Simulation summary

Calculations on the reaction HI(g) → I(surface) + 1/2 H2(g) on Si(100) slab with I surface coverage of 3.4 atoms per square nanometre, built from the bare p(2×2) surface with buckled dimers (surface unit cell of 1.18 nm²) with RPBE//r2SCAN+rVV10 (remark: r2SCAN+rVV10 missed its lab check on metals) yield an integral reaction energy at this coverage, averaged from zero coverage of -1.48 eV.

With r2SCAN+rVV10, we obtain for the reaction H2S(g) → S(surface) + H2(g) on Ge(100) slab with S surface coverage of 9.4 atoms per square nanometre, built from the bare p(2×2) surface with buckled dimers (surface unit cell of 1.28 nm²) (remark: this method missed its lab check on metals; a rebuilt layer, which a real surface needn't reach) an integral reaction energy at this coverage, averaged from zero coverage of -0.88 eV.